Computed values

At the DFT-LDA level, BaCuNiP4 (I-4m2) (remark: doubtful: it includes the strain energy of another functional's geometry) shows an energy of mixing from BaNi2P4 and BaCu2P4 in the I4/mmm structure of -15.25 meV/atom.